DFT results

HSE06 on r2SCAN geometries gives a Zn atom (bonded to 5 O; 2.48 Å from the defect) at interstitial H (charge -1; as a hydroxyl; nearest metals Ga at 2.4 Å, Zn at 2.5 Å, In at 3.1 Å, Ga at 3.4 Å and Zn at 3.6 Å) in underdense amorphous InGaZnO<sub>4</sub> of density 5.53 g/cm³ (remark: such values missed their lab check; a learned potential made the glass; metals trap two of the electrons, and in HSE06 such forms are almost never as stable as charge +1; includes a lasting rearrangement of the glass) a ⁶⁷Zn quadrupole coupling constant (C_Q) of -17.7 MHz.